| Crystal | Space group | Theory | Result | experiment |
|---|---|---|---|---|
| Mn7OF18 | P-1 | r²SCAN+U+rVV10 | formation energy -2.56 eV per atom | - |
| BaGe2O4 | P21/c | r2SCAN | V/N 18.6 A^3/atom | - |
| MnPt2B | Cmcm | r2SCAN | magnetization M 0.00 μB/atom | - |
| Na2FeSc3O7 | P63/mmc | r²SCAN+U | energy gain of the lowest magnetic state found (collinear or noncollinear) over the trial's own order 18.3 meV per magnetic atom; frozen-geometry noncollinear (NCL) energy gain 23.5 meV per magnetic atom; angle between moments on the nearest non-collinearly aligned neighbours 120 °; E(lowest collinear) − E(noncollinear) 18.3 meV per magnetic atom; stabilisation energy of non-coplanar magnetic order with respect to the lowest-energy planar or collinear order 0.0 meV per magnetic atom; ΔE = E(FM) − E(lowest order, noncollinear included) 289 meV per magnetic atom | - |
| Na8MgIn6TiS16 | R-3m | HSE06 | V/N 20.7 A^3/atom | - |
| Ba5Bi2O2 | P4/mmm | r²SCAN+rVV10 | V/N 33.9 A^3/atom | - |
| ThIr3B2 | P6/mmm | r2SCAN | formation energy -0.75 eV per atom | - |
| GaSe | C2/c | vdW-DF-cx | formation energy -0.45 eV per atom | GaSe (phase not stated): formation enthalpy -38 kcal/mol, or -0.824 eV/atom (298 K) |